Computed values

MgCdScN (R3m) by GGA-PBEsol -> E_form -0.20 eV per atom
CsRb2ReO4 (#113) by GGA-PBEsol -> E_form -1.69 eV per atom
In3CuAl3Ge2 (#189) by GGA-PBEsol -> E_form 0.04 eV per atom
HfSn2S4Se2 (#8) by r2SCAN+D3(BJ) -> E_form -0.92 eV per atom